Relaxed structures from a DFT study of these cases:
- an O vacancy with added H near the interface of Al-doped HfO2/SiO2 on Si(001)
- an O vacancy near the interface of Al-doped HfO2/SiO2 on Si(001)

They can include metastable forms and reference structures, such as a clean host or a free molecule. Learned potentials proposed many of the starting structures, and made any amorphous part.

A periodic cell (Al4H5Hf30O130Si122, charge +1), relaxed in r2SCAN:
291
Lattice="10.8885 0 0 0 10.8885 0 1.0586 -0.7859 38.2747" pbc="T T T"
O 8.351 8.036 0.005
O 3.01 2.826 0.17
Si 9.438 9.212 0.266
Si 1.995 1.573 0.381
Si 9.988 4.266 0.447
Si 6.49 0.782 0.531
Si 1.263 6.53 0.499
Si 7.278 6.934 0.532
Si 4.15 3.872 0.648
Si 4.837 9.948 0.618
Si 0.266 2.632 1.665
Si 0.143 8.157 1.735
Si 8.353 10.799 1.683
Si 3.032 -0.018 1.78
Si 5.687 2.596 1.845
Si 8.445 5.382 1.832
Si 2.914 5.457 1.828
Si 5.72 8.148 1.814
Si 9.754 1.296 3.017
Si 1.591 9.495 3.048
Si 1.578 4.008 3.13
Si 7.06 4.01 3.128
Si 4.311 6.807 3.132
Si 4.301 1.321 3.242
Si 9.753 6.79 3.185
Si 7.093 9.458 3.191
Si 0.236 -0.032 4.431
Si 5.701 -0.057 4.54
Si 8.438 2.66 4.467
Si 0.241 5.397 4.505
Si 5.685 5.408 4.469
Si 2.943 8.161 4.48
Si 2.939 2.7 4.552
Si 8.413 8.119 4.577
Si 7.067 1.332 5.849
Si 1.61 6.774 5.839
Si 9.796 9.508 5.848
Si 1.571 1.317 5.857
Si 9.763 4.039 5.856
Si 4.331 4.069 5.852
Si 7.026 6.752 5.881
Si 4.307 9.489 5.875
Si 2.949 -0.027 7.24
Si 8.427 -0.026 7.212
Si 0.234 2.687 7.238
Si 5.697 2.703 7.209
Si 2.98 5.43 7.213
Si 8.403 5.399 7.244
Si 0.251 8.136 7.213
Si 5.668 8.127 7.246
Si 4.336 1.349 8.572
Si 9.758 1.326 8.589
Si 7.038 4.046 8.598
Si 1.622 4.067 8.562
Si 4.312 6.772 8.603
Si 9.776 6.787 8.583
Si 1.583 9.492 8.587
Si 7.055 9.515 8.562
Si 5.714 -0.001 9.948
Si 0.276 5.428 9.943
Si 11.105 -0.04 9.968
Si 2.979 2.716 9.951
Si 8.396 2.675 9.959
Si 5.686 5.419 9.971
Si 2.94 8.138 9.954
Si 8.41 8.169 9.95
Si 9.793 4.041 11.244
Si 4.324 9.514 11.239
Si 1.597 1.338 11.266
Si 4.337 4.06 11.338
Si 1.603 6.793 11.349
Si 7.042 6.819 11.29
Si 7.065 1.336 11.369
Si 9.731 9.524 11.364
Si 2.987 -0.009 12.62
Si 8.476 5.444 12.584
Si 5.712 2.718 12.734
Si 11.116 2.675 12.66
Si 2.995 5.438 12.716
Si 5.641 8.187 12.66
Si 11.104 8.158 12.719
Si 8.389 -0.016 12.814
Si 4.316 1.334 14.026
Si 1.585 4.063 13.965
Si 7.109 4.161 13.971
Si 9.745 6.776 14.05
Si 1.645 9.519 13.976
Si 9.792 1.363 14.142
Si 4.357 6.803 14.078
Si 6.944 9.509 14.115
Si 7.92 7.691 15.219
Si 2.776 2.558 15.312
Si 6.248 5.951 15.257
Si 0.642 0.244 15.376
Si 8.662 3.081 15.387
Si 10.983 5.225 15.387
Si 3.073 8.297 15.437
Si 5.27 -0.287 15.484
O 1.688 1.422 15.781
O 9.829 4.135 15.803
O 4.187 9.433 15.817
H 3.4 3.18 16.5
O 0.944 5.749 16.596
H 8.222 8.055 16.615
O 7.887 2.656 16.743
O 2.365 7.669 16.699
O 6.057 5.474 16.789
O 11.204 10.371 16.763
O 5.609 0.403 16.897
Si 1.209 6.988 17.821
O 9.788 1.339 17.861
O 10.419 7.26 17.853
Si 10.531 -0.063 18.169
Si 8.381 2.055 18.18
O 4.023 4.941 18.272
Si 5.511 5.543 18.311
Si 5.937 0.181 18.491
O 9.481 9.679 18.558
O 7.304 1.009 18.703
H 1.504 8.166 18.709
O 6.213 9.505 18.725
O 1.666 5.835 18.949
O 5.512 7.049 18.869
Si 9.576 8.092 18.934
O 8.037 7.598 18.967
O 6.419 4.605 19.238
O 8.568 3.183 19.314
O 0.7 0.188 19.371
O 4.807 0.74 19.491
Si 2.925 5.008 19.463
Si 6.579 8.115 19.461
O 2.532 3.469 19.884
Si 7.558 4.069 20.218
O 10.209 8.001 20.423
O 8.463 5.309 20.78
O 3.631 5.678 20.775
Si 11.166 0.523 20.904
O 9.542 0.81 20.867
O 6.536 8.212 21.066
O 6.841 0.145 21.294
O 0.967 1.897 21.396
Si 2.206 2.939 21.371
O 6.856 3.25 21.44
Hf 4.887 0.728 21.487
Si 8.315 0.416 21.819
O 0.611 10.18 21.892
O 3.467 2.194 22.097
O 1.874 7.792 22.117
Si 8.943 5.775 22.235
Hf 10.8 8.323 22.226
O 3.831 10.165 22.155
O 1.815 4.248 22.262
O 10.547 5.817 22.526
Hf 3.011 6.286 22.523
Al 7.425 8.571 22.483
O 8.769 9.845 22.542
O 8.692 7.337 22.657
O 8.21 1.379 23.138
O 8.158 4.786 23.266
O 5.499 1.414 23.383
Hf 6.86 2.937 23.428
O 4.169 7.592 23.447
Al 0.656 4.717 23.515
Hf 2.818 9.309 23.578
O 6.812 8.968 24.075
O 1.886 5.804 24.24
O 0.751 8.699 24.207
Hf 3.808 2.032 24.45
O 5.121 3.738 24.368
O 10.396 3.834 24.513
Hf 8.596 -0.247 24.638
O 2.589 0.329 24.563
O 10.327 0.669 24.655
O 2.162 3.215 24.837
Hf 5.498 7.904 25.235
Hf 8.68 5.123 25.268
O 6.904 6.159 25.281
Hf 11.24 2.182 25.442
O 7.566 3.387 25.368
O 3.881 9.228 25.376
O 10.215 6.277 25.682
O 7.561 0.82 25.81
O 4.281 6.23 25.831
Hf 11.012 8.122 26.014
O 9.29 9.292 25.982
Hf 2.467 5.118 26.074
Hf 5.662 4.702 26.151
O 4.306 1.391 26.328
Hf 2.939 -0.209 26.654
O 1.505 1.363 26.874
O 3.885 3.977 26.962
O 1.485 6.711 27.029
O 6.293 8.479 27.013
Hf 8.053 2.196 27.148
O 10.048 2.252 27.137
O 0.936 4.192 27.116
O 1.437 9.273 27.103
O 8.662 4.674 27.34
O 6.263 3.196 27.563
O 9.913 7.601 27.806
O 6.117 5.828 27.895
Hf 10.427 5.62 27.984
Hf 8.664 9.216 27.987
O 3.841 9.038 28.194
O 7.948 0.317 28.291
Hf 4.407 2.382 28.29
O 3.11 0.729 28.549
Hf 0.96 2.547 28.505
Hf 2.051 7.942 28.638
Hf 5.604 7.648 28.718
O 3.611 6.582 29.015
O 10.18 9.899 29.049
O 2.729 3.292 29.2
Hf 7.1 4.669 29.181
O 7.616 8.218 29.338
O 7.962 2.782 29.408
O 5.432 0.887 29.452
O 10.821 4.054 29.465
O 11.625 6.574 29.601
O 5.212 3.853 29.81
O 8.914 5.722 29.784
Hf 3.868 -0.584 29.878
Hf 7.405 1.024 30.041
O 1.876 9.441 30.102
Hf 3.589 4.975 30.195
O 11.69 1.452 30.277
O 6.445 6.282 30.45
O 5.051 8.661 30.469
Hf 10.941 -0.476 30.724
Al 8.077 7.062 30.733
Hf 10.911 5.329 31.024
O 8.915 0.152 31.117
O 1.957 4.846 31.447
O 3.816 -0.063 31.771
O 6.566 0.313 31.817
O 4.045 6.105 31.798
Al 1.22 2.159 31.88
O 9.465 6.597 32.05
O 7.485 8.237 31.989
Hf 5.431 7.602 32.232
O 10.09 9.15 32.247
O 10.885 3.429 32.347
O 0.934 7.062 32.538
Si 5.15 0.002 32.636
O 11.478 0.624 32.624
O 2.749 2.465 32.635
Hf 7.975 10.01 32.723
Si 10.374 7.681 32.904
O 7.287 3.442 33.125
Hf 2.548 6.005 33.221
O 6.285 6.052 33.213
O 5.656 9.469 33.227
O 3.521 7.984 33.339
O 5.107 1.361 33.496
O 4.696 3.915 33.518
O 9.165 1.396 33.588
Si 3.942 2.48 33.699
Si 6.196 4.552 33.725
Si 10.699 0.918 34.018
Si 10.966 3.696 34.008
Si 8.307 2.71 34.179
O 1.074 4.899 34.209
O 9.43 3.837 34.55
O 10.12 7.956 34.509
O 11.415 2.233 34.643
O 7.616 -0.483 34.672
O 3.47 -0.447 34.667
Si 3.223 8.845 34.689
O 10.68 -0.362 34.985
O 3.485 5.843 34.994
O 1.649 8.607 35.002
O 3.516 2.12 35.244
O 6.611 4.578 35.282
O 7.492 2.054 35.406
Si 11.034 8.992 35.414
Si 7.082 0.525 35.811
Si 3.893 0.639 35.819
O 4.081 8.217 35.911
O 5.478 0.464 36.16
Si 3.928 6.642 36.294
Si 6.393 4.961 36.8
O 5.316 6.147 36.963
O 10.881 8.901 37.022
O 2.934 0.269 37.103
O 7.861 0.247 37.219
H 10.391 2.931 37.509
O 7.777 5.448 37.459
O 2.828 6.552 37.477
H 5.599 8.837 37.484
O 5.9 3.64 37.577
O 1.275 4.598 38.259

A periodic cell (Al4H5Hf30O130Si122, charge +1), relaxed in r2SCAN:
291
Lattice="10.8885 0 0 0 10.8885 0 1.0586 -0.7859 38.2747" pbc="T T T"
O 2.985 2.8 0.111
Si 9.407 9.198 0.288
Si 1.96 1.562 0.394
Si 9.96 4.263 0.453
Si 1.227 6.51 0.519
Si 7.263 6.931 0.544
Si 6.47 0.778 0.565
Si 4.104 3.855 0.642
Si 4.822 9.948 0.63
Si 0.232 2.623 1.658
Si 0.111 8.142 1.734
Si 8.329 10.786 1.69
Si 3.001 -0.027 1.773
Si 5.648 2.599 1.838
Si 2.88 5.437 1.824
Si 8.421 5.378 1.833
Si 5.695 8.134 1.811
Si 9.726 1.287 3.021
Si 1.56 9.486 3.046
Si 1.544 3.994 3.134
Si 7.026 4.006 3.125
Si 4.279 6.794 3.129
Si 4.267 1.314 3.241
Si 9.722 6.78 3.197
Si 7.063 9.444 3.198
Si 0.205 -0.044 4.422
Si 5.666 -0.066 4.524
Si 2.902 2.687 4.543
Si 8.402 2.653 4.454
Si 0.209 5.384 4.495
Si 5.651 5.398 4.46
Si 2.908 8.149 4.466
Si 8.379 8.105 4.573
Si 7.031 1.322 5.84
Si 9.725 4.029 5.848
Si 4.295 4.058 5.844
Si 1.575 6.763 5.831
Si 9.762 9.497 5.842
Si 1.535 1.305 5.854
Si 6.987 6.74 5.88
Si 4.271 9.479 5.863
Si 2.913 -0.04 7.219
Si 8.39 -0.035 7.187
Si 5.657 2.688 7.189
Si 11.082 2.678 7.217
Si 2.944 5.422 7.191
Si 8.364 5.384 7.225
Si 0.212 8.12 7.193
Si 5.626 8.116 7.225
Si 1.582 4.062 8.539
Si 7.015 9.507 8.542
Si 4.293 1.337 8.562
Si 9.72 1.314 8.571
Si 6.996 4.031 8.58
Si 4.272 6.76 8.589
Si 9.732 6.776 8.57
Si 1.545 9.476 8.567
Si 11.066 -0.056 9.926
Si 5.674 -0.016 9.919
Si 2.928 2.709 9.912
Si 8.352 2.658 9.924
Si 5.641 5.401 9.936
Si 11.126 5.42 9.912
Si 2.902 8.127 9.923
Si 8.358 8.157 9.915
Si 1.554 1.325 11.232
Si 9.751 4.026 11.209
Si 4.283 9.501 11.224
Si 7.021 1.323 11.344
Si 4.286 4.048 11.31
Si 1.565 6.788 11.325
Si 6.99 6.804 11.262
Si 9.688 9.511 11.325
Si 8.425 5.432 12.51
Si 2.957 0.001 12.559
Si 11.056 2.642 12.591
Si 5.584 8.153 12.623
Si 5.659 2.704 12.684
Si 2.954 5.432 12.676
Si 11.061 8.158 12.666
Si 8.345 -0.04 12.763
Si 1.543 4.021 13.896
Si 7.051 4.164 13.911
Si 1.581 9.563 13.921
Si 4.29 1.314 14.011
Si 9.694 6.766 13.987
Si 9.728 1.348 14.111
Si 4.292 6.786 14.096
Si 6.907 9.473 14.068
Si 2.732 2.537 15.242
Si 10.882 5.148 15.214
Si 6.209 5.928 15.215
Si 7.87 7.655 15.171
Si 0.584 0.273 15.317
Si 8.577 3.063 15.278
Si 3.027 8.374 15.308
Si 5.268 10.563 15.41
O 1.64 1.43 15.791
O 9.748 4.104 15.768
O 4.146 9.444 15.841
H 3.346 3.189 16.428
O 0.794 5.656 16.546
O 2.205 7.869 16.636
H 8.197 7.994 16.575
O 7.787 2.668 16.666
O 6.09 5.431 16.786
O 11.14 10.437 16.76
O 5.71 0.293 16.856
Si 1.139 6.955 17.423
O 9.761 1.48 17.834
O 10.641 7.697 17.788
Si 10.504 0.092 18.126
Si 8.319 2.145 18.092
O 3.973 5.148 18.241
Si 5.536 5.578 18.275
Si 6.019 0.14 18.43
O 7.293 1.091 18.721
O 9.472 9.866 18.677
O 1.779 6.502 18.839
O 6.398 9.512 18.813
O 5.673 7.069 18.866
Si 9.697 8.283 18.947
O 8.235 7.613 18.985
O 8.524 3.288 19.22
O 6.286 4.588 19.305
Si 2.84 5.42 19.348
O 0.668 0.378 19.353
O 4.834 0.639 19.425
Si 6.756 8.095 19.475
O 2.036 4.009 19.643
H 3.775 2.166 19.909
Si 7.525 4.093 20.189
O 10.402 8.128 20.402
O 3.538 5.91 20.722
O 8.43 5.316 20.793
Si 11.137 0.715 20.876
O 3.556 2.303 20.857
O 9.513 0.964 20.982
Si 2.127 3.183 21.011
O 6.733 8.121 21.095
O 6.844 0.088 21.316
O 0.958 2.114 21.323
Hf 4.935 0.634 21.438
O 6.888 3.216 21.42
Si 8.302 0.403 21.868
O 0.647 10.399 21.88
Si 9.099 5.617 22.222
O 1.88 7.867 22.19
Hf 10.874 8.566 22.219
O 3.825 10.157 22.174
O 2.179 4.175 22.285
O 10.655 5.292 22.439
Hf 2.987 6.32 22.547
Al 7.629 8.411 22.514
O 8.842 9.818 22.522
O 8.996 7.233 22.661
O 8.022 1.287 23.223
O 5.127 1.629 23.25
O 8.16 4.749 23.267
Hf 6.789 2.978 23.392
O 4.189 7.564 23.5
Al 0.848 4.378 23.564
Hf 2.882 9.344 23.678
O 6.954 8.875 24.083
O 5.137 3.825 24.334
O 1.875 5.727 24.254
O 0.807 8.784 24.251
O 2.711 0.351 24.649
O 10.244 0.575 24.644
O 10.372 3.739 24.596
Hf 8.483 -0.323 24.701
O 1.972 3.145 24.654
Hf 3.803 2.172 24.837
Hf 8.746 5.029 25.256
O 6.925 6.114 25.279
Hf 5.551 7.836 25.255
O 7.517 3.347 25.37
O 3.943 9.189 25.435
Hf 11.169 2.052 25.468
O 10.192 6.274 25.737
O 7.53 0.78 25.894
O 4.295 6.202 25.924
Hf 11.013 8.121 26.032
O 9.28 9.269 26.036
Hf 2.458 5.173 26.091
Hf 5.708 4.682 26.157
O 4.462 1.226 26.487
O 3.839 3.696 26.593
Hf 2.986 -0.275 26.744
O 1.626 1.429 26.828
O 1.533 6.755 27.007
O 6.278 8.439 27.019
O 0.949 4.225 27.131
O 1.425 9.288 27.134
Hf 8.052 2.188 27.205
O 10.069 2.167 27.193
O 8.674 4.594 27.334
O 6.242 3.193 27.585
O 6.108 5.801 27.907
O 9.987 7.62 27.861
Hf 10.411 5.604 28.015
Hf 8.722 9.232 28.056
O 3.829 9.054 28.219
O 7.94 0.311 28.349
Hf 4.438 2.33 28.362
Hf 1.004 2.554 28.516
O 3.066 0.731 28.631
Hf 5.612 7.637 28.747
Hf 2.035 7.935 28.677
O 3.616 6.573 29.015
O 2.782 3.366 29.099
O 10.228 9.954 29.066
Hf 7.097 4.662 29.209
O 7.634 8.209 29.35
O 7.957 2.773 29.418
O 5.419 0.885 29.502
O 10.843 4.041 29.474
O 11.655 6.539 29.601
O 5.219 3.832 29.837
O 8.914 5.714 29.765
Hf 3.85 -0.602 29.95
Hf 7.412 1.022 30.104
O 1.878 9.424 30.145
Hf 3.611 4.991 30.242
O 0.84 1.485 30.298
O 6.451 6.27 30.441
O 5.051 8.651 30.484
Hf 10.953 -0.449 30.777
Al 8.081 7.054 30.76
O 8.928 0.159 31.14
Hf 10.938 5.312 31.063
O 1.98 4.814 31.448
O 3.822 -0.086 31.826
O 6.566 0.29 31.848
O 4.04 6.14 31.81
Al 1.216 2.181 31.92
O 9.467 6.591 32.036
O 7.482 8.235 32.004
O 10.106 9.136 32.227
Hf 5.427 7.621 32.291
O 10.876 3.454 32.358
O 0.927 7.024 32.518
O 11.457 0.643 32.637
O 2.76 2.461 32.634
Si 5.152 0.007 32.703
Hf 7.975 10.004 32.776
Si 10.381 7.673 32.905
O 7.272 3.453 33.128
O 6.278 6.056 33.208
Hf 2.564 6.01 33.267
O 5.676 9.47 33.272
O 3.52 8.001 33.355
O 5.125 1.402 33.487
O 4.673 3.941 33.514
O 9.151 1.419 33.59
Si 3.94 2.493 33.719
Si 6.184 4.56 33.747
Si 10.673 0.929 34.041
Si 10.949 3.712 34.036
Si 8.284 2.726 34.2
O 1.069 4.909 34.211
O 10.105 7.955 34.494
O 11.407 2.245 34.642
O 9.413 3.855 34.554
O 7.614 -0.464 34.686
O 3.483 -0.43 34.656
Si 3.202 8.868 34.71
O 10.638 -0.368 34.972
O 3.488 5.869 35.005
O 1.617 8.632 34.955
O 3.504 2.123 35.245
O 6.603 4.585 35.289
O 7.478 2.059 35.414
Si 11.009 8.99 35.433
Si 7.073 0.534 35.852
Si 3.872 0.645 35.854
O 4.037 8.233 35.932
O 5.464 0.472 36.143
Si 3.914 6.657 36.336
Si 6.376 4.96 36.825
O 5.324 6.175 36.942
O 10.868 8.89 37.022
O 2.893 0.249 37.093
O 7.851 0.247 37.236
H 10.358 2.93 37.512
O 7.766 5.421 37.466
O 2.803 6.531 37.481
H 5.616 8.856 37.483
O 5.832 3.641 37.55
O 1.245 4.589 38.231
O 9.375 7.249 38.241

A periodic cell (Al4H5Hf30O130Si122, net moment 1 μB), relaxed in r2SCAN:
291
Lattice="10.8885 0 0 0 10.8885 0 1.0586 -0.7859 38.2747" pbc="T T T"
O 2.998 2.786 0.115
Si 9.414 9.185 0.303
Si 1.97 1.553 0.409
Si 9.97 4.25 0.47
Si 1.234 6.496 0.535
Si 6.476 0.765 0.581
Si 7.271 6.919 0.557
Si 4.831 9.936 0.647
Si 4.112 3.843 0.656
Si 0.242 2.611 1.673
Si 0.119 8.129 1.746
Si 8.337 10.773 1.701
Si 5.657 2.587 1.85
Si 2.889 5.424 1.837
Si 8.428 5.365 1.844
Si 5.705 8.121 1.825
Si 3.009 10.85 1.786
Si 9.737 1.271 3.034
Si 1.554 3.98 3.149
Si 7.037 3.991 3.138
Si 4.29 6.778 3.142
Si 1.57 9.472 3.058
Si 9.731 6.765 3.209
Si 7.074 9.43 3.211
Si 4.278 1.302 3.254
Si 0.215 -0.06 4.432
Si 5.676 -0.081 4.529
Si 8.412 2.636 4.463
Si 0.218 5.37 4.501
Si 5.661 5.382 4.468
Si 2.918 8.133 4.475
Si 2.912 2.673 4.551
Si 8.389 8.088 4.582
Si 7.04 1.304 5.847
Si 1.584 6.745 5.839
Si 1.546 1.289 5.862
Si 4.306 4.042 5.852
Si 9.738 4.014 5.856
Si 6.999 6.723 5.888
Si 4.283 9.465 5.87
Si 9.772 9.48 5.851
Si 2.924 -0.056 7.221
Si 8.399 -0.053 7.188
Si 0.206 2.662 7.218
Si 5.667 2.669 7.19
Si 2.954 5.404 7.192
Si 8.376 5.368 7.227
Si 0.221 8.101 7.195
Si 5.638 8.099 7.225
Si 1.594 4.043 8.543
Si 7.026 9.489 8.544
Si 4.306 1.318 8.566
Si 9.733 1.295 8.568
Si 7.008 4.012 8.578
Si 4.284 6.741 8.587
Si 9.745 6.756 8.575
Si 1.557 9.457 8.566
Si 11.078 -0.075 9.914
Si 5.686 -0.036 9.914
Si 8.368 2.64 9.913
Si 2.939 2.687 9.911
Si 5.653 5.381 9.922
Si 11.141 5.401 9.908
Si 2.912 8.108 9.913
Si 8.368 8.137 9.911
Si 1.562 1.298 11.228
Si 9.767 4.003 11.201
Si 4.29 9.48 11.215
Si 7.039 1.304 11.332
Si 4.301 4.031 11.3
Si 1.579 6.771 11.319
Si 6.997 6.779 11.252
Si 9.704 9.494 11.316
Si 2.958 -0.032 12.547
Si 8.436 5.41 12.487
Si 11.068 2.618 12.577
Si 5.588 8.122 12.599
Si 8.364 -0.054 12.747
Si 5.678 2.686 12.662
Si 2.971 5.416 12.663
Si 11.077 8.142 12.654
Si 1.558 4.001 13.873
Si 7.067 4.144 13.894
Si 1.594 9.532 13.934
Si 4.3 1.293 13.975
Si 9.707 6.743 13.959
Si 6.925 9.44 14.026
Si 9.746 1.327 14.107
Si 4.309 6.765 14.092
Si 7.888 7.634 15.143
Si 2.753 2.519 15.211
Si 10.898 5.135 15.18
Si 6.232 5.91 15.193
Si 0.607 0.26 15.314
Si 8.598 3.053 15.258
Si 3.044 8.342 15.321
Si 5.281 10.526 15.335
O 1.672 1.412 15.788
O 9.771 4.09 15.751
O 4.16 9.433 15.84
H 3.381 3.166 16.397
O 0.808 5.654 16.509
H 8.223 7.991 16.544
O 7.814 2.682 16.665
O 2.263 7.833 16.682
O 5.762 0.266 16.789
O 6.123 5.419 16.772
O 11.169 10.448 16.775
Si 1.173 6.909 17.434
O 10.689 7.685 17.801
O 9.772 1.482 17.852
Si 10.526 0.096 18.137
Si 8.345 2.175 18.091
O 3.999 5.159 18.22
Si 6.126 0.093 18.329
Si 5.557 5.579 18.253
O 7.29 1.118 18.698
O 9.491 9.858 18.666
H 4.09 1.027 18.838
O 1.762 6.379 18.845
O 5.702 7.078 18.834
O 6.447 9.509 18.814
Si 9.733 8.276 18.945
O 8.268 7.605 18.986
O 8.523 3.294 19.242
O 4.809 0.571 19.293
O 6.3 4.604 19.302
O 0.677 0.385 19.373
Si 2.879 5.346 19.361
Si 6.79 8.075 19.471
O 2.194 3.896 19.682
Si 7.521 4.108 20.207
O 10.421 8.13 20.406
O 3.564 5.921 20.715
O 8.423 5.335 20.805
Si 11.117 0.755 20.89
O 9.485 0.973 20.948
Si 2.216 3.109 21.091
O 6.729 8.133 21.083
O 6.788 0.213 21.247
O 3.527 2.191 21.214
O 0.906 2.159 21.335
O 6.877 3.245 21.44
Hf 4.847 0.754 21.548
Si 8.252 0.44 21.827
O 0.607 10.423 21.89
Si 9.084 5.652 22.236
O 1.878 7.893 22.186
Hf 10.87 8.584 22.224
O 3.826 10.177 22.205
O 2.135 4.24 22.276
O 10.638 5.356 22.465
Hf 2.971 6.322 22.528
Al 7.603 8.432 22.515
O 8.779 9.85 22.488
O 8.973 7.269 22.662
O 8.036 1.307 23.207
O 8.153 4.777 23.28
O 5.224 1.55 23.383
Hf 6.803 2.991 23.417
O 4.177 7.558 23.51
Al 0.836 4.412 23.556
Hf 2.879 9.337 23.693
O 6.931 8.879 24.085
O 5.131 3.823 24.331
O 1.863 5.756 24.264
O 0.801 8.793 24.256
O 10.256 0.595 24.642
O 10.368 3.754 24.591
Hf 8.497 -0.298 24.676
O 2.714 0.352 24.663
O 1.979 3.171 24.665
Hf 3.811 2.168 24.861
Hf 8.744 5.042 25.267
O 6.916 6.118 25.29
Hf 5.545 7.836 25.261
O 7.522 3.356 25.382
Hf 11.176 2.078 25.47
O 3.937 9.184 25.452
O 10.194 6.281 25.731
O 7.547 0.79 25.887
O 4.287 6.197 25.936
Hf 11.006 8.125 26.036
O 9.278 9.279 26.02
Hf 2.45 5.163 26.081
Hf 5.701 4.681 26.163
O 4.465 1.218 26.516
O 3.837 3.688 26.598
Hf 2.984 -0.271 26.751
O 1.631 1.434 26.825
O 1.514 6.738 27.026
O 6.285 8.44 27.029
O 0.944 4.212 27.127
O 1.424 9.279 27.142
Hf 8.057 2.189 27.209
O 10.071 2.166 27.199
O 8.681 4.6 27.345
O 6.244 3.193 27.593
O 6.108 5.8 27.914
O 9.961 7.616 27.852
Hf 10.423 5.606 28.019
Hf 8.702 9.228 28.041
O 3.83 9.057 28.229
O 7.928 0.311 28.347
Hf 4.434 2.335 28.372
Hf 1.017 2.548 28.518
O 3.047 0.741 28.65
Hf 2.038 7.932 28.681
Hf 5.612 7.637 28.755
O 3.618 6.573 29.026
O 2.782 3.378 29.116
O 10.208 9.947 29.063
Hf 7.102 4.662 29.214
O 7.959 2.771 29.426
O 7.631 8.212 29.358
O 5.411 0.879 29.51
O 10.853 4.046 29.476
O 11.643 6.554 29.609
O 8.915 5.713 29.776
O 5.228 3.83 29.852
Hf 3.844 -0.6 29.955
Hf 7.405 1.02 30.105
O 1.869 9.424 30.147
O 11.719 1.481 30.302
Hf 3.62 4.99 30.25
O 6.451 6.272 30.449
O 5.048 8.649 30.494
Hf 10.942 -0.452 30.77
Al 8.082 7.055 30.765
O 8.921 0.16 31.142
Hf 10.939 5.313 31.066
O 1.981 4.824 31.453
O 3.818 -0.093 31.835
O 4.043 6.139 31.824
O 6.562 0.288 31.852
Al 1.213 2.172 31.924
O 9.468 6.591 32.044
O 7.482 8.233 32.012
O 10.1 9.137 32.231
Hf 5.429 7.618 32.298
O 10.878 3.45 32.36
O 0.928 7.033 32.526
O 11.456 0.635 32.64
O 2.757 2.459 32.64
Si 5.15 0.003 32.708
Hf 7.973 10.004 32.781
Si 10.38 7.676 32.911
O 7.271 3.445 33.136
O 6.28 6.05 33.217
Hf 2.562 6.014 33.273
O 5.678 9.468 33.279
O 3.523 8.001 33.364
O 5.122 1.399 33.49
O 4.674 3.935 33.524
O 9.152 1.413 33.595
Si 3.937 2.489 33.726
Si 6.185 4.554 33.758
Si 10.675 0.923 34.045
Si 10.95 3.709 34.037
Si 8.285 2.72 34.208
O 1.065 4.908 34.212
O 10.104 7.957 34.5
O 11.409 2.241 34.642
O 9.414 3.849 34.557
O 7.617 -0.469 34.693
O 3.485 -0.434 34.666
Si 3.203 8.864 34.722
O 10.643 -0.37 34.982
O 3.485 5.867 35.01
O 1.617 8.629 34.96
O 3.503 2.117 35.252
O 6.608 4.576 35.298
O 7.484 2.05 35.424
Si 11.01 8.987 35.444
Si 7.077 0.525 35.864
Si 3.874 0.64 35.867
O 4.034 8.226 35.943
O 5.467 0.467 36.145
Si 3.914 6.649 36.345
Si 6.381 4.952 36.836
O 5.329 6.168 36.94
O 10.87 8.881 37.031
O 2.897 0.242 37.104
O 7.853 0.235 37.246
H 10.37 2.915 37.527
O 7.77 5.415 37.475
O 2.809 6.515 37.492
H 5.625 8.844 37.499
O 5.835 3.634 37.56
O 1.254 4.575 38.24
O 9.384 7.234 38.248
